Simulation summary

Q: What does ωB97M-V/SMD//B3LYP-D4 give for the aqueous cleavage of the Al-O bond of [Al(OH)3-OSi(OH)3]⁻ (a cluster model of a silicate of Al) by H2O2 (keeping its O-O bond) (3 further explicit waters, etchant at 1 mol/L, a path on which the metal first binds the new group) (remark: this method missed its lab check; the change with temperature is unreliable; the metal has fewer neighbors than in many solids, so may react far more easily than its film; the metal may hold too few waters; ωB97M-V's barriers on metals are below measured ones; forms with a further bridge, which can be much lower, were left out)?
A: The Gibbs energy of activation at 80 °C taken as the largest increase from the reactants or any preceding minimum is 87.1 kJ/mol and the common logarithm of the transition-state theory (TST) rate per bond per second in 1 molar etchant at 80 °C is 0.0.

Q: What does HSE06 give for interstitial Al (Al_i) in rutile SnO2 in P42/mnm?
A: The closest aluminum–oxygen distance, charge state +3 is 1.79 Å.